Compound & Symmetry & Method & Remark & Result \\
\hline
ordered BiSc$_2$In$_{0.5}$Ga$_{0.5}$N$_4$ & Cmmm, No. 65 & SevenNet-0 (machine-learned potential) & - & isotropic shear modulus μ (Hill approximation) 84.40 GPa; VRH Young's modulus 219.6 GPa \\
HfNbN2 & Pmmn & PET-OMat-S (machine-learned potential) & without LO-TO splitting & highest phonon wavenumber at q = 0 (without LO–TO splitting) 641 cm⁻¹ \\
Na$_5$PH$_2$ & P4/mmm, No. 123 & PET-OMat-S+D3(BJ) (machine-learned potential) & - & frequency of the lowest Γ-point optical mode (negative values denote imaginary frequencies) 104.9 cm⁻¹ \\
VCrCN & P4/mmm, No. 123 & MACE-MPA-0 (machine-learned potential) & - & ΔH$_f$ -0.48 eV/atom \\